Calculated properties

When Ti$_2$Si (P4/nmm, No. 129) is calculated with WC (remark: doubtful: it includes the strain energy of another functional's geometry), the energy relative to the P-62m structure is 53.38 meV/atom.
We ran DFT-HSE06 on Pd$_2$Ge (I4/mmm, No. 139) (remark: doubtful: it includes the strain energy of another functional's geometry) and found that its energy relative to the P-62m structure is 131.3 meV/atom.